Simulation summary

CuPtNiHf (space group I$\bar{4}$m2)
functional: r²SCAN
field gradient Vzz (Hf): -6.39 ×10²¹ V/m²
quadrupole coupling size (Hf): 521 MHz
highest NQR line (Hf): 112 MHz

AgAuCl4 (space group C2/c)
functional: r²SCAN+rVV10
field gradient Vzz (Au): -1.80 ×10²¹ V/m²
field gradient's asymmetry (Au): 0.67
quadrupole coupling size (Au): 23.8 MHz
highest NQR line (Au): 12.8 MHz

Ba3PtIn2 (space group C2/c)
functional: r²SCAN
field gradient Vzz (Pt): -37.1 ×10²¹ V/m²
field gradient's asymmetry (Pt): 0.24

LiAgCoF6 (space group C2/c)
functional: r²SCAN+U
field gradient Vzz (Co): 20.8 ×10²¹ V/m²
field gradient's asymmetry (Co): 0.32
quadrupole coupling size (Co): 211 MHz
highest NQR line (Co): 44.8 MHz

Ga$_{3}$Ir$_{2}$Sr$_{3}$ (space group Cmcm)
functional: r²SCAN
field gradient Vzz (Ir): -9.78 ×10²¹ V/m²
field gradient's asymmetry (Ir): 0.38
quadrupole coupling size (Ir): 193 MHz
highest NQR line (Ir): 98.7 MHz

Al$_{7}$Au$_{3}$Ho (space group R$\bar{3}$c)
functional: r²SCAN
field gradient Vzz (Au): -6.02 ×10²¹ V/m²
field gradient's asymmetry (Au): 0.85
quadrupole coupling size (Au): 79.7 MHz
highest NQR line (Au): 44.4 MHz

ordered Cs$_{1.5}$K$_{0.5}$AuSb (space group Pm)
functional: r²SCAN+rVV10
field gradient Vzz (Au): -51.6 ×10²¹ V/m²
field gradient's asymmetry (Au): 0.13

SnIr$_{2}$Y$_{5}$ (space group I4/mcm)
functional: r²SCAN
field gradient Vzz (Ir): -13.4 ×10²¹ V/m²
field gradient's asymmetry (Ir): 0.37
quadrupole coupling size (Ir): 264 MHz
highest NQR line (Ir): 135 MHz
field gradient Vzz (Sn): -2.99 ×10²¹ V/m²
field gradient's asymmetry (Sn): 0.00

IrScSr$_{2}$O$_{6}$ (space group C2/m)
functional: r²SCAN
field gradient Vzz (Ir): -1.50 ×10²¹ V/m²
field gradient's asymmetry (Ir): 0.62
quadrupole coupling size (Ir): 29.6 MHz
highest NQR line (Ir): 15.7 MHz

AuCoNa$_{2}$H$_{6}$ (space group P$\bar{3}$m1)
functional: r²SCAN
field gradient Vzz (Au): -48.8 ×10²¹ V/m²
field gradient's asymmetry (Au): 0.00
quadrupole coupling size (Au): 645 MHz
highest NQR line (Au): 323 MHz

La6CoPtAu2 (space group P21/c)
functional: r²SCAN
field gradient Vzz (Pt): 9.36 ×10²¹ V/m²
field gradient's asymmetry (Pt): 0.86

Au$_{2}$Cs$_{6}$OBr$_{2}$ (space group C2/m)
functional: r²SCAN+rVV10
field gradient Vzz (Au): -2.11 ×10²¹ V/m²
field gradient's asymmetry (Au): 0.22
quadrupole coupling size (Au): 27.9 MHz
highest NQR line (Au): 14.1 MHz